Computed values

According to HSE06, Ba$_{2}$Sr$_{2}$AsSbI$_{2}$ (space group P2/m) has a mean I-site bond distance (CN = 6) of 3.706 Å.

At the r2SCAN level, sodium thallium indium iodide (Na$_{2}$TlInI$_{4}$) (space group P2/m) shows a mean I-site bond distance (CN = 6) of 3.382 Å.

At the HSE06 level, cesium thallium indium iodide (Cs$_{2}$TlInI$_{4}$) (space group P2/m) shows a mean I-site bond distance (CN = 6) of 3.727 Å.